{"formula": "gaseous GeMe(CF3)", "case": "name: methyl(trifluoromethyl)germanium", "xc": "ωB97M-V//ωB97X-D3(BJ)", "weight of Ge-centered 4p orbitals in the relaxed anion's excess-electron orbital [%]": 92, "√⟨r²⟩ of the excess-electron orbital at the anion's equilibrium structure [Å]": 1.9}
{"formula": "gaseous Ru(CO)4(PH3)", "xc": "PBE0-D3(BJ)", "distance from the central Ru to the ligand C atom [Å]": 1.926, "distance from the central Ru to the ligand P atom [Å]": 2.334, "q(Ru) of the central atom, IAO [e]": 0.36, "QTAIM charge on the central Ru [e]": 0.56}
{"formula": "amorphous SiO2 with 4.1 OH per nm²", "case": "reaction O-H* + Hf(MeCp)2Me(OMe) → O-Hf(MeCp)2(OMe)* + CH4 (Hf(MeCp)2Me(OMe) = methoxo(methyl)bis(methylcyclopentadienyl)hafnium) at a full inhibitor layer of acetic acid (bound by AcOH + OH* → C2H3O2* + H2O; 3.4 per nm²), less one molecule per cell,, 1.45 nm² cell, gas at 10 Pa", "xc": "transition-state theory on optB88-vdW//r2SCAN+rVV10", "remark": "not checked against measurements; one patch of a glass that a learned potential made; the slab has a lower form; with estimated vibrations", "log10 of the net turnover frequency in s⁻¹ at 150 °C, neglecting competing reactions": 1.4, "log10 of the net turnover frequency in s⁻¹ at 250 °C, neglecting competing reactions": 1.0, "log10 of the net turnover frequency in s⁻¹ at 350 °C, neglecting competing reactions": 0.5}
{"formula": "an O vacancy with added N near the interface of amorphous Al2O3 on amorphous InGa3Zn2O8", "case": "4.9 Å into the amorphous InGa3Zn2O8 from interface 1", "xc": "DFT-r2SCAN", "remark": "one site in one model; a lower structure may be missing; not checked against measurements", "detachment energy of nitrogen as a free atom when the Fermi level lies at the conduction band edge of amorphous InGa3Zn2O8 [eV]": 4.03}
{"formula": "bare NiAl (110) substrate", "case": "surface Al atom (bonded to 6 Ni and 4 Al, and to C of the adsorbate; level with the adsorbate-free surface's top heavy atom) beside reacted InMe3 (split into C2H6In (on Al and Ni) and CH3 (on Al and Ni)), adsorbed at an areal density of 1.08/nm²", "xc": "r2SCAN+rVV10", "remark": "other products may be lower", "min. Al-Ni bond distance [Å]": 2.44, "largest bond length d(Al–Ni) [Å]": 2.52, "d_min(Al–Al) [Å]": 2.85, "longest Al–Al bond [Å]": 2.97, "bond length between surface Al and adsorbate C [Å]": 2.16}
{"formula": "V_O with added F near the a-Al2O3/a-In3GaZn2O8 interface", "case": "within non-crystalline Al2O3, 0.4 Å from interface no. 1", "xc": "HISS", "remark": "one site in one model; a lower structure may be missing; not checked against measurements", "E_reaction (passivation, F2 reservoir) at EF = E_midgap of amorphous In3GaZn2O8, negative for exothermic [eV]": -2.93, "DFT reaction energy of HF passivation with 1/2 H2 by-product, EF at mid-gap in amorphous In3GaZn2O8 (negative values exothermic) [eV]": 0.11}
{"formula": "clean Si(001)-(2×1) surface", "case": "band of the Si-Si stretch of Si bonded to two Cl and two Si (mixed with the motion of the slab's own bonds; the lower in wavenumber of 2 such; one mode per cell) at the reacting site after the step SiCl2(g) → SiCl2* (at the two atoms of one dimer (bare Si and bare Si)), 2.4 nm² surface cell", "xc": "DFT-PBEsol", "remark": "not checked against measurements; the product may have lower forms; less sure, as it couples to atoms that were held; rough, from few k-points", "absolute IR intensity A per cell (E ∥ surface, both directions summed) [km/mol]": 7.0}
{"formula": "PtSi", "sg": "Pnma", "case": "(201) surface, outer planes as cut: Pt/Si/Pt/Pt at depths of 0.0/0.2/0.3/1.3 Å, axes: 5.7 × 3.6 × 6.0 Å", "xc": "RPBE//rev-vdW-DF2", "remark": "not checked against measurements", "E_vac − EF [eV]": 4.95, "measured": "PtSi (Pnma): work function 5.4 eV (approximate mid-value of reported values)"}
{"formula": "Ni3Al", "sg": "Pm-3m, No. 221", "case": "V_Ni–B complex, boron with 5 Ni in its first coordination shell", "xc": "DFT-r2SCAN", "remark": "run without spin, though r2SCAN would give the crystal moments; rough, from a coarse k-mesh", "relaxation volume [Å3]": 2.1}
{"formula": "gaseous Al(OH)3", "case": "name: trihydroxoaluminium", "xc": "ωB97M-V//ωB97X-D3(BJ)", "remark": "not checked against measurements; the ion is at best metastable", "electron affinity (adiabatic) [eV]": -0.07, "VDE (anion) [eV]": 0.83}
{"formula": "Si dangling bond with three O back bonds near the interface of SiO2 on 4H-SiC{0001} polar faces", "case": "4.6 Å into the amorphous SiO2 from interface 1, the Si face, (0001), of 4H-SiC against SiO2, total charge 0, reaction: Si• + HCl → Si-Cl + H", "xc": "RPBE", "remark": "one path at one site in one model; not checked against measurements", "activation energy of the forward reaction [eV]": 0.46, "Ea,rev [eV]": 0.43, "energy difference between final and initial states, E_f − Ei [eV]": 0.03}
{"formula": "4H-SiC", "sg": "P63mc", "case": "Ti on C's site, 4H polytype, hexagonal (h) C site, charge +2, Ti relaxed off the site, like an interstitial beside a vacancy", "xc": "PBEsol (partly with r2SCAN force constants) + T-matrix", "remark": "not checked against measurements; the defect's scattering is probably a little low; a weak resonance can come from the cell's size; from a small supercell, whose images affect the defect strongly", "frequency of resonant phonon scattering [THz]": 4.5}